{"formula": "zinc-blende GaP", "sg": "F-43m", "case": "Si on Ga's site next to interstitial H, charge 0, atom: P with 1 Si at 2.28 Å and 3 Ga at 2.37 to 2.38 Å, 2.3 Å from the defect", "xc": "HSE06 ΔSCF on r2SCAN geometries", "remark": "such values missed their lab check, which had only other elements; one k-point can split like atoms by about 0.3 eV", "P 2p core-electron binding energy shift (ΔCEBE) relative to the pristine lattice [eV]": 0.15}